DFT results

formula  space group  system  theory  remark  result
Mn5CoSi6  Immm  -  PBEsol  not the ground state  net spin moment 0.66 Bohr magnetons per atom
Mn2CoSi3 (manganese cobalt silicide)  Cmmm, no. 65  -  PET-OMat-S (machine-learned potential)  not the ground state  Voigt–Reuss–Hill shear modulus 82.03 GPa; Young's modulus (Voigt–Reuss–Hill average) 209.3 GPa; Poisson's ratio (Voigt–Reuss–Hill average) 0.276; v_L (polycrystal) 7.074 km s⁻¹; isotropic aggregate V_S 3.936 km s⁻¹; Debye temperature derived from elastic moduli 551.8 K
Yb3InC (ytterbium indium carbide)  Pm-3m, no. 221  -0.5% uniaxial strain along [111]  GAM  -  volume 26.4 Å³ per atom
intermetallic MnCo3Ga2  P-3m1, no. 164  at 6 GPa  PBEsol  -  volume 11.1 Å³ per atom
NbCo2Sb (niobium cobalt antimonide)  Fm-3m, no. 225  -  PBEsol  -  heat of formation -0.05 eV atom⁻¹
W2TiSe6 (tungsten titanium selenide)  P-6m2, no. 187  -  MS1  -  calculated band gap 0.00 eV
Sr2Cu2O5 (strontium copper oxide)  Pbam, no. 55  +2.4% uniaxial strain along [100], other dimensions held  r2SCAN  -  DOS near E_F (about ±0.4 eV) 0.484 states/eV per atom; total energy per atom referenced to zero strain 3.868 meV atom⁻¹; uniaxial normal stress (compression negative) 4.045 GPa
intermetallic HfRhIn5  P4/mmm, no. 123  -  r²SCAN+rVV10  -  DOS near E_F (about ±0.2 eV) 0.370 states/eV per atom
intermetallic PtTi  Pnma, no. 62  -  PET-OMAD-S (machine-learned potential)  -  relative energy E_rel (reference: P213 structure) -104.0 meV atom⁻¹
C5H8Cl8V2O5  P21/c, no. 14  -  r²SCAN+D3(BJ)  -  volume 15.0 Å³ per atom
PbGe3 (lead germanide)  P-4m2, no. 115  +1% biaxial strain in the (110) plane  PBEsol  -  volume 27.2 Å³ per atom
SrPbV2O8 (strontium lead vanadium oxide)  P-3, no. 147  -  r2SCAN  doubtful  electron effective mass 6.86 m₀
Mg2Lu2O5  P63/mmc  -  SCAN  doubtful: it includes the strain energy of another functional's geometry  heat of formation -3.34 eV atom⁻¹
ordered SbScSe1.5Te1.5  R3m, no. 160  -1% biaxial strain in the (0001) plane  HSE06+D3  -  calculated band gap 0.80 eV
ZrMo4Se10  P-3m1  -  r²SCAN-L  -  DOS near E_F (about ±0.4 eV) 0.601 states/eV per atom
NbRuO4 (niobium ruthenium oxide)  Cmmm, no. 65  on the lattice of NbGeO4  LAK  -  net spin moment 0.21 Bohr magnetons per atom
Hf5Al2N3 (hafnium aluminum nitride)  R-3m, no. 166  -  WC  -  DOS near E_F (about ±0.2 eV) 0.330 states/eV per atom
intermetallic VRuCoNi  Pmmm, no. 47  -  mBEEF  doubtful  net spin moment 0.32 Bohr magnetons per atom
intermetallic ZrPtIn  P-62m, no. 189  -  r2SCAN  doubtful: it includes the strain energy of another functional's geometry  heat of formation -0.92 eV atom⁻¹
TePCl  P3m1, no. 156  on the lattice of TeAsCl  HSE06+D3  -  single-crystal elastic constant C33 11.62 GPa; single-crystal elastic constant C44 6.89 GPa; Poisson's ratio (Voigt–Reuss–Hill average) 0.150
Cu2RhAl3  P4/mmm  -  BEEF-vdW  -  DOS near E_F (about ±0.2 eV) 0.360 states/eV per atom
SrSc2TiO6 (strontium scandium titanium oxide)  P4/mmm, no. 123  -  HSE06  -  volume 12.4 Å³ per atom
intermetallic MnCo2Pt8  C2/m, no. 12  -  PBEsol  -  volume 14.1 Å³ per atom
NaCuZrSe3 (sodium copper zirconium selenide)  Cmcm, no. 63  -  SevenNet-0 (machine-learned potential)  -  heat of formation -1.06 eV atom⁻¹